First-principles data

* rock-salt lead(II) selenide [Fm-3m], point defect Ba_{Pb}: DD-RSH-CAM (remark: this method missed its lab check) only stable charge state q 0.00 e
* hydroxylated (101) face of α-cristobalite SiO2 with 4.9 OH nm⁻² present as single silanols, band of the Sn-O stretch of OH bonded to Sn (the higher in wavenumber of 2 such; one mode per cell) at the reacting site before the step Sn-O-H* + HfCl4 → Sn-O-HfCl3* + HCl (earlier: SnCl4 binds at O-H and loses Cl as HCl, then H2O replaces the grafted group's Cl with OH, releasing HCl (three times)), 1.6 nm² cell: DFT (PBEsol) (remark: not checked against measurements) surface-normal component of the infrared intensity per cell 42 km/mol
* an extra S atom in amorphous Ta4N5, mean over cells, without zero-point energy: r2SCAN meta-GGA (remark: not checked against measurements; a most stable site has a host atom moved to another place, and a lower one may have been missed; a site's energy may be too low, if the glass itself settled; a learned potential made the glass) lowest site solution energy per atom referenced to gaseous S2 in its triplet state -1.96 eV
* bare GaN(10-10), surface Ga atom (bonded to 3 N, and to N of the adsorbate; level with the adsorbate-free surface's top heavy atom) beside intact adsorbed SiH3(NiPr2), coverage 1.01 per nm²: r²SCAN ΔSCF on r²SCAN+rVV10 geometries (remark: its lab check passed, but had no case like this; at best metastable, as a reacted form is lower) Ga 2p3/2 binding energy shift relative to the substrate peak 0.41 eV, Ga 2p3/2 XPS shift due to initial-state effects, measured from the substrate's own peak 0.39 eV, Ga 2p3/2 final-state shift vs. the substrate line 0.02 eV
* zinc(II) oxide (ZnO) [P6_3mc], Zn-site Hg at an a-type TED, Burgers vector 1/3⟨11-20⟩, line along [0001], glide plane (1-100), core structure: 8 ring, one defect per 10.4 Å of line: dielectric-dependent r²SCAN hybrid on r²SCAN geometries (remark: the same calculation in r2SCAN missed its lab check in Si) E_b to the dislocation (q = 0, E_b > 0 attractive) 0.98 eV
* Si0.5Ge0.5(100)-(2×1):H (one H per dimer atom), etch step (*Ge)2(*SiH)Ge• + NF3(g) → (*Ge)2(*SiH)GeF + NF2(g) (the dangling bond taking F from NF3), 1.22 nm² cell: r²SCAN+rVV10 (remark: this method missed its lab check on barriers; one random arrangement of the alloy; semilocal DFT tends to lower or remove radicals' barriers) energy barrier from the adsorbed reactants to the transition state 0.16 eV, transition state energy E_TS referenced to the free reactants -0.01 eV, energy barrier for the back reaction from the adsorbed product complex 2.49 eV, overall E_a (max. rise from any state to a later one, incl. desorption) 0.21 eV
* HF-induced Si–C bond scission in Si(CH3)(OH)2–CH3 (low-k OSG cluster model) in water, 3 further explicit waters, etchant at 1 mol/L, an alternative to the lowest path found, dissociative path: ωB97M-V/C-PCM//B3LYP-D4 (remark: this method missed its lab check; rough, as a constrained structure stands in for a saddle) largest free energy barrier at 25 °C measured from the reactants or any preceding minimum 170.0 kJ mol⁻¹
* 4H-silicon carbide, F_{i}-Al_{Si} complex, on the hexagonal site of Si, net spin 1 μB at charge -1 and 0 μB at charge -2: HISS (remark: one charge is never the lowest (negative U); the pair isn't bound at some charges; this method missed its lab check) trap level E_t − E_v (−2/−1) 1.43 eV, trap depth E_c − E_t (−2/−1) 2.25 eV
* diffusion of the Ru vacancy along the coincidence interface of RuAl(110) with N-terminated TiN(111), matched at 13:21 surface cells, rotated by 11.3°, TiN strained by 1.7% and -1.2%: RPBE (remark: the same calculation in r2SCAN missed its lab check; an idealized interface) ΔE_m ([001]) 2.46 eV, ΔE_m ([1-10]) 2.46 eV, lowest-direction migration energy relative to bulk 0.49 eV, migration barrier in the easiest direction minus the bulk's, plus the segregation energy -1.39 eV
* Re_2 on fully CH3-terminated Si(111) (one CH3 on each top Si atom), lowest heaped or upright form: r²SCAN+rVV10 shortest Re-Re distance in the cluster 2.08 Å, minimum distance to surface H atoms 1.99 Å, cluster net charge from Bader analysis 0.18 e, Hirshfeld net spin population N↑ − N↓ of the cluster 1.9 μ_B, energy to detach the cluster from the support with its shape held frozen (positive if bound) 0.36 eV
* a shorted capacitor of tetragonal (P4mm) PbTiO3 (001) between VN(001) electrodes, 16 cation planes thick, ending in TiO2 below and PbO above, rock-salt VN strained to fit the film, abrupt single-domain model, polarized toward the top interface, planes counted from the interface that the polarization points away from: r²SCAN+rVV10 (remark: not checked against measurements; the electrode is strained by up to 5.3%) DOS(E_F) of cation plane 1 0.18 per eV per cation, DOS(E_F) of cation plane 2 0.0063 per eV per cation, DOS(E_F) of cation plane 3 0.075 per eV per cation, DOS(E_F) of cation plane 4 0.00084 per eV per cation, DOS(E_F) of cation plane 5 0.059 per eV per cation, DOS(E_F) of cation plane 6 0.00067 per eV per cation
* interstitial H near the interface of pseudomorphic Si on Si0.75Ge0.25(001), 2.7 Å into the Si0.75Ge0.25 from interface 1, bonded to 2 Si at charge +1, bonded to 1 Si at charge -1: HSE06 hybrid DFT (remark: one site in one model; a metastable level; this method missed its lab check) +1/0 CTL relative to the Si0.75Ge0.25 VBM 0.73 eV, E_C − E_t (+1/0, Si0.75Ge0.25) 0.28 eV, (+1/0) charge transition level above the Si VBM 0.89 eV, energy from the +1/0 defect level up to the conduction band minimum of silicon 0.09 eV, 0/-1 CTL relative to the Si0.75Ge0.25 VBM 0.43 eV, E_C − E_t (0/-1, Si0.75Ge0.25) 0.58 eV
* polar orthorhombic (Pca21) HfO2 with Sc on 6.25% of the cation sites and compensating vacancies on 1.56% of the O sites, (111) film at +3% biaxial strain, one quasi-random Hf30Sc2O63 cell, lowest unconstrained path found for polarization reversal in 32 formula units: HSE06 on r²SCAN+rVV10 geometries (remark: the saddle is unconfirmed) calculated bandgap energy (at the transition state) 5.5 eV
* MgO [Fm-3m], Os on Mg's site, net spin 2 μB at charge +2 and 1 μB at charge +1: r2SCAN meta-GGA (remark: such values missed their lab check) full width at half maximum of the emission band at 0 K for electron capture at charge +2 0.70 eV
* Si-N cleavage by F⁻(aq) + NH4⁺(aq) in Si(NH2)(OH)2-NH2 (SiN cluster model), 3 further explicit waters, etchant at 1 mol/L, its parts already together, associative path: ωB97M-V/SMD//B3LYP-D4 (remark: this method missed its lab check; ωB97M-V's Si-N barriers are far below those from measured etch rates) largest free energy barrier at 25 °C measured from the reactants or any preceding minimum 40.9 kJ mol⁻¹, log10(k_Eyring/s⁻¹) per bond at 25 °C with 1 mol/L pre-associated etchant 5.6
* amorphous indium zinc oxide with an atomic In:Zn ratio of 1:5, In atom (with a share of the trapped electrons; neighbours O at 2.17, 2.17, 2.22 and 2.32 Å; nearest metal Zn at 2.74 Å; 2.77 Å from the defect) at interstitial H (charge -1; as a hydroxyl; nearest metals Zn at 2.4 Å, Zn at 2.5 Å, Zn at 2.7 Å, Zn at 2.8 Å and In at 2.8 Å): LAK ΔSCF on r²SCAN geometries (remark: not checked against measurements; a learned potential made the glass; it may ionize in a larger cell; metals trap two of the electrons, and in HSE06 such forms are almost never as stable as charge +1; includes a lasting rearrangement of the glass; without the cell's charged background, about 0.2 eV higher per unit of positive charge) In 3d binding energy relative to the average for indium in the defect-free film -0.68 eV
* amorphous indium gallium oxide with an atomic In:Ga ratio of 2:1, metal atom (of those within 4 Å) whose 1s level changes most at interstitial H (charge +1): r²SCAN ΔSCF (remark: not checked against measurements; a learned potential made the glass; without the cell's charged background, about 0.2 eV higher per unit of positive charge; some sites include a lasting rearrangement of the glass) mean shift in In 3d core-electron binding energy (ΔCEBE) across 19 sites where the atom is indium, measured from that element's average in the defect-free film 0.18 eV, lowest In 3d chemical shift from the mean indium binding energy in the defect-free film (19 sites where the atom is indium) -0.22 eV, In 3d binding energy minus its mean over In atoms in the defect-free film, highest of 19 sites where the atom in question is In 0.51 eV, mean In 3d binding energy of the 5 sites bound to 5 O minus that of all In atoms in the defect-free film 0.20 eV, mean In 3d binding energy of the 14 sites bound to 6 O minus that of all In atoms in the defect-free film 0.17 eV
* interstitial H near the interface of SiO2 on Si0.75Ge0.25(110) strained to Si, 0.2 Å into the Si0.75Ge0.25 from interface 1, bonded to 1 Si at charge +1, bonded to 1 Si at charge -1: HISS (remark: one site in one model; a metastable level in HSE06; its rebonding leaves an atom further out short of a bond; its depth differs with its charge; the same calculation in HSE06 missed its lab check) 0/-1 CTL relative to the Si0.75Ge0.25 VBM 0.56 eV
* amorphous In-Ga-Zn-O (In:Ga:Zn = 5:1:3), O atom (of a hydroxyl; neighbours Zn at 2.20 Å (which has 5 O), In at 2.25 Å (6 O), In at 2.32 Å (5 O), In at 2.46 Å (6 O); H at 0.975 Å; 0.98 Å from the defect) at interstitial H (charge +1; as a hydroxyl; nearest metals Zn at 2.6 Å, In at 2.6 Å, In at 2.7 Å, In at 2.7 Å and In at 2.8 Å): r²SCAN ΔSCF (remark: a learned potential made the glass; without the cell's charged background, about 0.2 eV higher per unit of positive charge) O 1s binding energy relative to the average for oxygen in the defect-free film 1.56 eV
* near-interfacial O_i defect in an a-Al2O3/a-In3GaZn2O8 stack, 3.4 Å into the amorphous In3GaZn2O8 from interface 2, bonded to 1 In + 1 O + 1 Zn at charge 0, bonded to 1 In + 2 Zn at charge -2: r2SCAN meta-GGA (remark: one site in one model; a metastable level in HSE06; the glass itself may hold the carrier; the same calculation in HSE06 missed its lab check) thermodynamic charge-state transition energy (0/-1) measured from the valence band top of amorphous In3GaZn2O8 0.93 eV
* amorphous In-Zn oxide (In:Zn = 1:2), Zn atom (bonded to 4 O at 1.97 to 2.07 Å), defect-free, quenched sample 3: r²SCAN with semicore states (remark: such values missed their lab check; a learned potential made the glass) zinc-67 quadrupolar coupling C_Q 20.5 MHz
* Sb-site-doped InSb (F-43m) with 2.3×10²⁰ O atoms per cm³ (1.56% of that sublattice), periodic array of neutral dopants, at the undoped r2SCAN+rVV10 lattice, no spin-orbit coupling: r2SCAN meta-GGA (remark: not checked against measurements) ratio of doped to pristine conduction band velocity where E_F would lie with one electron per dopant, corrected for the array's zone folding 0.96, unfolded CB spectral weight at E_F assuming 1 e⁻ per dopant 91 %, O-projected weight of the conduction band at the E_F expected for one electron per dopant 1.4 %, percentage contribution of the replaced atom to the undoped conduction band, at the level it would fill to if each dopant gave one electron 0.7 %
* m-hafnium dioxide, Li_{i}-Ca_{Hf} complex, charge -1, atom: O with 2 Hf at 1.99 to 2.07 Å, 1 Li at 2.04 Å and 1 Ca at 2.26 Å, 2.0 Å from the defect: HSE06 ΔSCF on r²SCAN geometries (remark: such values missed their lab check) O 1s BE shift referenced to the same crystallographic site in the pristine host -0.66 eV, O 1s core-level binding energy shift relative to the average over O sites in the perfect crystal -0.92 eV
* single-layer CuGaP2S6 with the CuInP2S6 structure, in a form with no polar shift, on its own relaxed lattice: r²SCAN+rVV10 (remark: not checked against measurements) energy difference from the polar phase 192.69 meV per 10-atom cell